First-principles data

pristine Cu(111), bis(ethylcyclopentadienyl)ruthenium adsorbed on a full inhibitor layer of 1,3-dimethylimidazol-2-ylidene (bound by IMe → C5H7N2* + ½ H2; 3.4 per nm²), supercell area of 1.48 nm² / r2SCAN+rVV10 / d(Ru_mol···H_inh), shortest: 3.07 Å / precursor Ru height relative to the top of the undisturbed layer (highest heavy atom): 2.7 Å / net QTAIM (Bader) charge of the adsorbed species: -0.01 e
model native oxide of Cu: Cu$_2$O(100), bridging OH coverage 5.6 per nm², bis(ethylcyclopentadienyl)ruthenium adsorbed on a full inhibitor layer of aniline (bound by aniline + OH* → C6H6N* + H2O; 4.2 per nm²), less one molecule per cell,, supercell area of 1.43 nm² / r2SCAN+rVV10 / d(Ru_mol···H_inh), shortest: 2.79 Å / precursor Ru height relative to the top of the undisturbed layer (highest heavy atom): 1.4 Å / net QTAIM (Bader) charge of the adsorbed species: 0.02 e
methyl-terminated amorphous SiO$_2$ with residual OH (2.8 Si-CH$_3$ and 1.4 OH per nm²), a model of SiOCH, bis(ethylcyclopentadienyl)ruthenium adsorbed on a full inhibitor layer of butylphosphonic acid (bound by BuPO3H2 + OH* → PC4H10O3* + H2O; 0.7 per nm²), supercell area of 1.45 nm² / r2SCAN+rVV10 (remark: one patch of a glass that a learned potential made; the slab may have a lower form) / d(Ru_mol···H_inh), shortest: 2.64 Å / precursor Ru height relative to the top of the undisturbed layer (highest heavy atom): 2.4 Å / net QTAIM (Bader) charge of the adsorbed species: 0.05 e
hydroxylated m-ZrO$_2$(-111) with 4.5 × 10¹⁴ bridging OH/cm², bis(ethylcyclopentadienyl)ruthenium adsorbed on a full inhibitor layer of acetylacetone (enol) (bound by Hacac + OH* → C5H7O2* + H2O; 3.0 per nm²), less one molecule per cell,, supercell area of 1.33 nm² / r2SCAN+rVV10 (remark: the reference layer relaxed to a lower form) / d(Ru_mol···H_inh), shortest: 2.92 Å / precursor Ru height relative to the top of the undisturbed layer (highest heavy atom): 0.3 Å / net QTAIM (Bader) charge of the adsorbed species: 0.02 e
bare TiN(100), bis(ethylcyclopentadienyl)ruthenium adsorbed on a full inhibitor layer of HCOOH (bound by HCOOH → CHO2* + ½ H2; 5.6 per nm²), 1.78 nm² cell / r2SCAN+rVV10 / d(Ru_mol···H_inh), shortest: 2.95 Å / precursor Ru height relative to the top of the undisturbed layer (highest heavy atom): 3.5 Å / net QTAIM (Bader) charge of the adsorbed species: 0.03 e